Simulation summary

| crystal | system | functional | remark | specific resistance of one spin channel alone (spin up) [fΩ m²] | specific resistance of one spin channel alone (spin down) [fΩ m²] |
|---|---|---|---|---|---|
| Σ9 (221) twin boundary in B20 CoSi | - | r2SCAN + Landauer transport | this method missed its lab check on pure metals' clean boundaries; sensitive to the cell, as the crystal has few channels; may not be converged | 60.8 | 129 |
| Mn substituting for Sc at the Σ3 (112)[1-10] symmetric tilt grain boundary in L12 Al3Sc | 1.22 solute atoms per nm² | PBEsol + Landauer transport | the same calculation in r2SCAN missed its lab check on pure metals' clean boundaries; what a magnetic solute adds depends strongly on the functional; may not be converged | 3.83 | 3.67 |
| Mn substitutionals on Ti sites at the (131) TB in C54 TiSi$_2$ | 1.37 solute atoms per nm², with a the shortest axis and c the longest | r2SCAN + Landauer transport | this method missed its lab check on pure metals' clean boundaries; what a magnetic solute adds depends strongly on the functional; the functionals differ on the solute's moment; may not be converged | 4.05 | 3.52 |